Crystal & Space group & System & Functional & Remark & Result \\
\hline
polar orthorhombic (Pca21) HfO2 with La on 6.25% of the cation sites and Ta on 6.25% of the cation sites & - & (001) film at 0% biaxial strain, one quasi-random Hf28La2Ta2O64 cell, uniform polarization reversal with oxygen crossing the cation planes, through Pbcm & r2SCAN+rVV10 & not checked against measurements & polarization switching barrier 154.3 meV per formula unit; E$_{reversed}$ − E$_{initial}$ (dopants fixed in place) 0.4 meV per formula unit; P$_s$ along c (ΔP/2) 68.7 μC/cm² \\
an adatom of Al on the S face on free-standing monolayer WSSe (Janus 2H) & - & - & r2SCAN+rVV10 & a shallow level, mostly set by the cell's size; depends on the cell's size; such values missed their lab check & E(1+/0) - E$_{VBM}$ 1.42 eV; E$_{CBM}$ - E(1+/0) 0.43 eV; (+1/0) charge transition level relative to the vacuum level -4.25 eV \\
amorphous InGaZnO$_4$ surface with OH at an areal density of 6.9 nm⁻² & - & surface Ga atom (bonded to 4 O, and to N of the adsorbate; 1.0 Å below the adsorbate-free surface's top heavy atom) beside the adsorbed product of the step O-Hf(NMe2)3* + H2O → O-Hf(NMe2)2(OH)* + HNMe2 (earlier: Hf(NMe2)4 binds at O-H and loses NMe2 as HNMe2), coverage 0.86 per nm² & PBEsol ΔSCF on r2SCAN+rVV10 geometries & its lab check passed, but had no case like this; one small patch, and a learned potential made the glass; the surface is metastable, as it has a lower form; the product may have lower forms & Ga 2p3/2 core-level shift with respect to the substrate line 0.11 eV \\
Sn(NMe2)4 adsorbed on fluorinated rutile TiO2(110), with 5.2 terminal F and 5.2 bridging F per nm² & - & coverage 0.87 per nm², intact & r2SCAN+rVV10 & the gap nearly closes, so it's sensitive to the cell and method; the surface is metastable, as it has a lower form & minimum Sn-F distance between adsorbate Sn and surface F 2.10 Å; largest change in Sn-N bond length on adsorption 0.139 Å; largest change in C-H bond length on adsorption -0.014 Å; largest change in C-N bond length on adsorption -0.013 Å \\
HfN & Fm-3m & free-standing 0.64 nm thick (110) film, 4 atomic layers & r²SCAN & magnetic here, unlike the bulk, perhaps spuriously; functionals differ widely on its moments & g(E$_F$), electronic density of states per atom at the Fermi level 0.327 states/(eV atom) \\
vacancy-compensated Ag-doped ZrO$_2$ in the antipolar Pbca structure, 6.25% Ag on cation sites, 4.69% V_O on O sites & - & stress-free, one quasi-random Zr30Ag2O61 cell & r2SCAN+rVV10 & - & effective coordination number of silver 5.2; average bond length of Ag 2.429 Å; effective coordination number of zirconium 6.5; average bond length of Zr 2.136 Å; effective coordination number of oxygen 3.3; average bond length of O 2.138 Å \\
fragmentation of surface-bound Rh(cyclo[CCHCHCHCH])(cod) into Rh(cod) and cyclo[CCHCHCHCH] adsorbates on rhodium (100) & - & cod: 1,5-cyclooctadiene & rev-vdW-DF2 & this method missed its lab check; an adsorbate's ring lies on the surface, and has nearly left its metal & forward activation barrier from the adsorbed reactant 0.63 eV \\
TiSi2 & Cmcm & interstitial C next to a vacancy of Ti, in a hole beside the vacant site & GGA-PBEsol & not checked against measurements & formation energy relative to that of another arrangement of the same pair -0.08 eV; formation energy relative to the most stable C site in the extreme Ti-rich limit, where a native defect has zero formation energy 3.02 eV; formation energy relative to the most stable C site in the extreme Si-rich limit, where a native defect has zero formation energy 0.00 eV; relative formation energy of C (most stable site = 0) at chemical potentials midway between the two limits 1.13 eV \\
AlAs(110), clean & - & band of the skeletal bend at C bonded to As and three C (mixed with the C-As stretch of AsH bonded to Al and C; bend of AsH bonded to Al and C; the higher in wavenumber of 2 such; one mode per cell) at the reacting site after the step AsH2C(CH3)3(g) → AsHC(CH3)3* + H* (at two bonded surface atoms (bare Al and bare As)), 1.4 nm² cell & rev-vdW-DF2 & not checked against measurements; the product may have lower forms & I$_{IR}$ per cell (E ⊥ surface) 0.2 km/mol \\
gaseous MoO(OC6H5)(acac)2(OH) & - & acac: acetylacetonate & ωB97X-V & - & total dipole moment 5.32 D \\
ferroelectric orthorhombic hafnia & - & Hf-site Y paired with interstitial H, charge +1, spin 1/2, about C1 symmetry, nucleus: O with 3 Hf at 2.08 to 2.18 Å and 1 Y at 3.06 Å, 2.72 Å from the atom with the most spin & HSE & the electron may be partly the host's own & smallest-magnitude principal value of the ¹⁷O hyperfine tensor 0.41 MHz; ¹⁷O principal hyperfine coupling constant (middle by magnitude) 0.70 MHz; largest-magnitude principal value of the ¹⁷O hyperfine tensor -24.5 MHz; core contribution to the ¹⁷O Fermi contact term 7.00 MHz \\
CoSi$_2$(111) with an Si-Co-Si surface trilayer, originally bare, with an adsorbed S density of 0.9 atoms nm⁻² & - & 1.10 nm² cell & r2SCAN+rVV10 & - & work function 5.41 eV; shift in work function (ΔΦ) caused by the surface modification 0.08 eV \\